| Crystal | Space group | System | Method | Remark | Result |
|---|---|---|---|---|---|
| TiNb2N3 | P63mc | - | PET-OMAD-S (machine-learned potential) | - | lowest optical phonon at the zone centre (negative if imaginary) 47.09 cm⁻¹ |
| CrC2 | P6/mmm, No. 191 | - | PBEsol+DMFT | not the ground state | largest lasting moment of a d shell in the paramagnet 2.961 μB; largest instantaneous moment of a d shell 3.353 μB |
| Zn5STe4 | I-4m2, No. 119 | - | vdW-DF-cx | doubtful: it includes the strain energy of another functional's geometry | formation energy -0.39 eV/atom |
| potassium phosphide | P6/mmm, No. 191 | - | DFT-PBEsol | - | formation energy -0.17 eV/atom |
| CoNi2Ga | P4/mmm, No. 123 | under uniaxial strain of -3% in the [001] direction, other dimensions fixed | DFT-r2SCAN | without LO-TO splitting | highest zone-center phonon frequency 298 cm-1 |
| MgCdAt4 | I41/a, No. 88 | - | HSE06+D3 | - | computed band gap 2.53 eV |
| ZrMn2O6 | P-31m | at 10 GPa | r²SCAN0 | not the ground state | net magnetic moment 0.67 μB/atom |
| yttrium(III) selenide | P-3m1, No. 164 | - | DFT-HSE06 | - | computed band gap 1.84 eV |
| CaSr3S4 | P4/mmm, No. 123 | - | SevenNet-l3i5 (machine-learned potential) | without LO-TO splitting | highest zone-center phonon frequency 267 cm-1 |
| Cu2CoCrO4 | C2/m | +2.4% biaxial strain in the (001) plane | PBEsol+U | doubtful: the run may have ended in a false, metastable or unconverged electronic or spin state | net magnetic moment 0.25 μB/atom |
| Sn3Se4Te2 | P-3m1 | - | HSE06+D3(BJ) | - | formation energy -0.32 eV/atom |
| Sr4GeS5 | I4, No. 79 | - | HSE12s | - | volume 26.4 Å³/atom |
| La2Rh3Au | R-3m | on the lattice of La2Rh3Ni | HISS+SOC | - | density of states within about 0.2 eV of the Fermi level 0.473 states/eV per atom |
| Cs2SnBr3ClI2 | Fmm2 | - | rVV10 | doubtful: it includes the strain energy of another functional's geometry | energy of mixing from Cs2SnBr4I2 and Cs2SnCl4I2 in the I4/mmm structure 2.921 meV/atom |
| LaGaSe2 | Pmn21 | - | optB88-vdW | - | computed smallest direct gap 1.676 eV |
| CsRbSc2O4 | P-6m2, No. 187 | - | DFT-PBEsol | - | formation energy -2.71 eV/atom |
| ilmenite-type zinc metastannate | R-3, No. 148 | uniaxial [0001] strain of +1.2% | rigid-ion Morse (force field) | without LO-TO splitting | highest zone-center phonon frequency 748 cm-1 |
| EuRhGa | P4/nmm, No. 129 | - | DFT-r2SCAN | - | net magnetic moment 2.36 μB/atom |
| RbHg2InSe4 | I222, No. 23 | - | DFT-HSE06 | - | computed band gap 2.37 eV |
| Ag2MnInO4 | C2/m, No. 12 | - | DFT-PBEsol | - | net magnetic moment 0.00 μB/atom |
| BeHg3Te3S | R3m, No. 160 | - | DFT-PBEsol | - | hole mass (harmonic mean over directions) 0.114 m_e; shear modulus (Hill average) 15.61 GPa; Young's modulus (Hill average) 42.17 GPa; highest zone-centre vibration of the computed cell 526.2 cm⁻¹; energy of mixing from BeHg3Te4 and BeHg3S4 in the P-43m structure 20.75 meV/atom; Poisson's ratio (Hill average) 0.351 |
| LiTaRuSn | F-43m | - | DD-r²SCANH | - | computed smallest direct gap 1.885 eV |
| CdZnSSe | P-6m2, No. 187 | - | DFT-HSE06 | - | density 6.046 g/cm³; mean distance to the nearest neighbour 2.674 Å; lattice constant a 3.807 Å; lattice constant c 12.64 Å; mean distance from the Zn site to its 6 nearest neighbours 2.641 Å |
| SiSn | P-6m2, No. 187 | 1.5 GPa | DFT-HSE06 | - | volume 26.4 Å³/atom |
| BaYF5 | P4/mmm | -2.25% biaxial strain in the (001) plane | DFT-HSE06 | - | computed smallest direct gap 8.727 eV |
| TiNb2Mn3 | P4/mmm, No. 123 | uniaxial [100] strain of +1% | AM05 | - | net magnetic moment 0.07 μB/atom |
| BaCuSn2 | R-3m, No. 166 | - | DFT (LDA) | - | volume 26.2 Å³/atom |
| ZrAuIn | F-43m | - | MS0 | - | computed band gap 0.60 eV |
| Au2TeS | Cmc21, No. 36 | - | DFT-r2SCAN | doubtful: it relaxed to a cell whose proportions differ from the given one's by over 8% | computed band gap 0.00 eV |
| CeTeH | P63/mmc, No. 194 | - | DFT-PBEsol | - | formation energy -1.09 eV/atom |
| AgLa2Y | P4mm, No. 99 | - | DFT-PBEsol | - | bulk modulus 36 GPa |
| CaMgIn | P4/nmm, No. 129 | 1 GPa | DFT (LDA) | - | density of states within about 0.2 eV of the Fermi level 0.420 states/eV per atom |